Simulation summary

HSE06 on r2SCAN geometries predicts that an O atom (bonded to 1 In, 1 Ga and 2 Zn; 3.06 Å from the defect) at an O vacancy (charge 0; the missing O was bonded to 2 In, 1 Ga and 1 Zn; nearest metals Ga at 1.6 Å, In at 1.9 Å, Zn at 2.3 Å, In at 2.7 Å and Ga at 3.0 Å) in amorphous In-Ga-Zn oxide (In:Ga:Zn = 1:1:2) (remark: such values missed their lab check; a learned potential made the glass; includes a lasting rearrangement of the glass) has a ¹⁷O quadrupolar coupling constant C_Q of 3.23 MHz. HSE06 on r2SCAN geometries predicts that an O atom (bonded to 1 In, 1 Ga and 1 Zn; 3.32 Å from the defect) at an O vacancy with one H 2.5 Å away (charge -1; as H on metal; the missing O was bonded to 2 In and 2 Zn; the metals nearest to the vacant site are In at 1.7 Å, Zn at 1.8 Å, In at 2.1 Å, Zn at 2.3 Å and Ga at 3.4 Å) in amorphous InGaZnO4 of low density (5.24 g/cm³) (remark: such values missed their lab check; a learned potential made the glass; it may ionize in a larger cell; metals trap two of the electrons, and in HSE06 such forms are almost never as stable as charge +1) has a ¹⁷O quadrupolar coupling constant C_Q of -5.11 MHz. HSE06 on r2SCAN geometries gives an O atom (bonded to 1 In, 2 Ga and 1 Zn; 3.50 Å from the defect) at an O vacancy holding one H (charge -1; as H on metal; the missing O was bonded to 2 In and 2 Ga; nearest metals In at 1.6 Å, In at 2.1 Å, Ga at 2.2 Å, Ga at 2.3 Å and Zn at 3.4 Å) in amorphous 2:3:1 indium-gallium-zinc oxide (remark: such values missed their lab check; a learned potential made the glass; metals trap two of the electrons, and in HSE06 such forms are almost never as stable as charge +1; the sign means little, as η is near 1) a ¹⁷O quadrupolar coupling constant C_Q of 2.18 MHz. DFT (r2SCAN) predicts that an O atom (bonded to 2 In and 1 Ga; 3.94 Å from the defect) at interstitial H (charge -1; as a hydroxyl; nearest metals Ga at 2.4 Å, Ga at 2.6 Å, In at 2.7 Å, Ga at 2.9 Å and In at 2.9 Å) in amorphous InGaO_x (In/Ga = 1/2) (remark: such values missed their lab check; a learned potential made the glass; metals trap two of the electrons, and in HSE06 such forms are almost never as stable as charge +1; includes a lasting rearrangement of the glass) has a ¹⁷O quadrupolar coupling constant C_Q of 5.23 MHz and an electric field gradient asymmetry parameter of 0.30.